Computed values

rhombohedral Sr₂MnAuTe₂F₃ in #166; r²SCAN+rVV10; elastic shear modulus 18 GPa; modulus of elasticity in tension 49 GPa
orthorhombic YCu₂ in #74; MS2; elastic shear modulus 22 GPa; modulus of elasticity in tension 61 GPa
orthorhombic La₃Ru in #62; r²SCAN; elastic shear modulus 13 GPa; modulus of elasticity in tension 35 GPa
triclinic CrV₃O₇ in #2; r²SCAN+U; elastic shear modulus 101 GPa; modulus of elasticity in tension 260 GPa